DFT results

h-BN in P63/mmc, B on N's site next to Be on B's site, at the measured lattice, charge 0, spin 1/2, about Cs symmetry, nucleus: Be with 3 N at 1.59 to 1.92 Å, part of the defect, 2.15 Å from the atom with the most spin
functional: PBEsol on HSE06 geometries
remark: the sign means little, as η is near 1
quadrupole interaction constant eQV_zz/h for ⁹Be: -1.82 MHz